DFT results

| Compound | Symmetry | System | Method | Remark | Isotropic ¹¹⁵In hyperfine coupling a [MHz] | Axial ¹¹⁵In hyperfine coupling b (A∥ = a + 2b) [MHz] |
|---|---|---|---|---|---|---|
| bixbyite In2O3 | - | defect pair of a carbon-on-oxygen substitution and a gallium-on-indium substitution, charge +3, spin 1/2, on the In site with 6 O at a mean 2.19 Å, about C1 symmetry, nucleus: In with 5 O at 2.08 to 2.19 Å, 4.11 Å from the atom with the most spin | r2SCAN on HSE06 geometries | probably depends on the cell's size; the isotropic part lacks core polarization | 555 | 7.96 |
| zinc-blende InP | F-43m | O on P's site next to Si on In's site, charge +1, spin 1/2, about Cs symmetry, nucleus: In with 4 P at 2.55 to 2.57 Å, 4.16 Å from the atom with the most spin, mean of 2 alike | PBEsol on HSE06 geometries | this charge is never the stable one; the isotropic part lacks core polarization | 93.3 | 5.09 |